Calculated properties

uranium platinum silicide UPt2Si2 (P4/nmm)
functional: PBEsol+SOC
density of states within about 0.2 eV of the Fermi energy: 1.504 states/eV per atom
largest atomic spin magnetic moment: 1.506 μB
largest absolute orbital contribution to an atom's magnetic moment: 2.401 μB
measured: ordered moment = 1.67 μB (for U)

indium bismuth sulfide In4BiS3 (I4/mmm)
functional: LDA
density of states within about 0.2 eV of the Fermi energy: 0.374 states/eV per atom